Computed values

Formula & Space group & Case & Theory & Remark & Result \\
\hline
In4 P1 Sb3 & R3m, No. 160 & (11$\bar{2}$0)-oriented surface, slab thickness = 9.0 Å & DFT (r2SCAN) & - & average nearest-neighbor distance 2.717 angstrom; slab thickness between the outermost nuclei 7.649 angstrom; shortest nearest-neighbor distance 2.521 angstrom \\
Ge1 Nb1 Ru3 Si2 Ta2 & Amm2, No. 38 & - & optB88-vdW & doubtful: it includes the strain energy of another functional's geometry & formation energy from the elements -0.46 eV/atom \\
Si1 Ta2 & I4/mcm, No. 140 & $\mathrm{In_{Si}}$, dopant: In, 25% & DFT (PBEsol) & - & density of states within about 0.4 eV of the Fermi energy 0.585 states/eV per atom \\
B1 C3 K2 N3 & Fdd2, No. 43 & (0 1 0)-oriented surface, slab thickness = 13.3 Å & SevenNet-0 (machine-learned potential) & - & surface energy σ 0.10 J/m² \\
C1 Li1 N1 S1 & Pnma, No. 62 & (0 1 0)-oriented surface, slab thickness = 5.4 Å & hybrid DFT (HSE06) & - & average nearest-neighbor distance 1.496 angstrom; slab thickness between the outermost nuclei 6.008 angstrom; shortest nearest-neighbor distance 1.172 angstrom \\
B2 PdAl & - & $\mathrm{Cu_{Al}}$, substituted fraction x = 1/16 & DFT-LDA & doubtful: it includes the strain energy of another functional's geometry & substitution energy E$_{sub}$ 0.88 eV \\
In4 P3 Sb1 & P$\bar{4}$3m, No. 215 & - & MACE-MPA-0 (machine-learned potential) & - & cell volume per atom 28.9 Å3/atom \\
Al1 Co1 Y2 & P4/mmm, No. 123 & - & PET-OMat-S (machine-learned potential) & - & VRH shear modulus G 31.45 GPa; aggregate Young's modulus Y (VRH) 81.96 GPa; elastic stiffness coefficient c$_{11}$ 112.9 GPa; elastic stiffness coefficient c$_{12}$ 39.98 GPa; elastic stiffness coefficient c$_{13}$ 60.12 GPa; elastic stiffness coefficient c$_{33}$ 80.15 GPa \\
Co1 Cu4 Pb2 Se8 Zn1 & Amm2, No. 38 & - & hybrid DFT (HSE06) & - & highest spin moment of any atom 2.277 μ_B \\
In2SiS3 & P-1 & sheet, 3 layers & HISS & doubtful: the k-points may have missed a band edge, or a crossing of bands & electron effective mass 0.75 m_0 \\
Pb1 Se5 Sr4 & I4/m, No. 87 & - & GW (G0W0 from PBEsol) & - & theoretical smallest direct gap 2.801 eV \\
Al5 As5 In2 P2 & R3m, No. 160 & $\mathrm{Si_{As}}$ (site 1 of 5), substituted fraction x = 1/20 & hybrid DFT (HSE06) & - & substitution energy E$_{sub}$ 2.56 eV \\
In1 Pt1 V6 & Pm$\bar{3}$, No. 200 & neutral $\mathrm{Va_{In}}$, 32-atom cell, chemical potentials of the pure elements & r2SCAN+rVV10 & - & E$_f$ 2.95 eV \\
S6 Sn1 Ti1 Zr1 & P3m1, No. 156 & $\mathrm{Ga_{Ti}}$, substituted fraction x = 1/4 & r2SCAN+rVV10 & - & substitution energy E$_{sub}$ 3.74 eV \\
A15 V$_3$Al & - & $\mathrm{In_{Al}}$, dopant: In, 12.5% & DFT (r2SCAN) & - & density of states within about 0.4 eV of the Fermi energy 1.366 states/eV per atom \\
Hf6 In2 N1 & P$\bar{3}$m1, No. 164 & - & PET-OMAD-S (machine-learned potential) & without LO-TO splitting & highest phonon wavenumber at q = 0 (without LO–TO splitting) 521 1/cm \\
oP10-CrB$_4$ & - & (0 0 1)-oriented surface, slab thickness = 4.2 Å & DFT (r2SCAN) & - & surface energy σ 3.24 J/m² \\
InAl4As4Sb & R3m & - & DFT-LDA & - & electron effective mass 0.07 m_0 \\
Al2 Ba6 In1 Sn3 & Cm, No. 8 & - & PET-OMat-S (machine-learned potential) & - & transverse wave speed c$_T$ in a polycrystalline solid 1.242 km/s; Θ$_D$ (elastic) 116.6 K \\
Cs1 N2 V1 & Fd$\bar{3}$m, No. 227 & $\mathrm{Zr_{V}}$, substituted fraction x = 1/8 & MS-B86bl & doubtful: it includes the strain energy of another functional's geometry & substitution energy E$_{sub}$ 0.12 eV \\
In1 Sb1 Sn2 Te5 & P2$_1$, No. 4 & $\mathrm{Cd_{Sb}}$, substituted fraction x = 1/4 & r2SCAN+rVV10 & - & unit-cell edge length a 4.319 angstrom; b 14.05 angstrom; lattice parameter c 9.966 angstrom; average nearest-neighbor distance at the 6-coordinate dopant site 3.062 angstrom; lattice volume change on a per-atom basis -0.402 % \\
Al3 Ga1 P1 Sb3 & R3m, No. 160 & neutral $\mathrm{P_{Al}}$ (site 2 of 3), 32 atoms per supercell & DFT (r2SCAN) & - & density of states within about 0.4 eV of the Fermi energy 0.100 states/eV per atom \\
Al4 Ni2 Ti1 Zn1 & I4/mmm, No. 139 & $\mathrm{Nb_{Ti}}$, substituted fraction x = 1/4 & hybrid DFT (HSE06) & - & density of states within about 0.4 eV of the Fermi energy 0.274 states/eV per atom \\
Co3 Cu1 Mn2 Ni2 & Fmmm, No. 69 & - & PET-OMat-S (machine-learned potential) & - & cell volume per atom 11.4 Å3/atom \\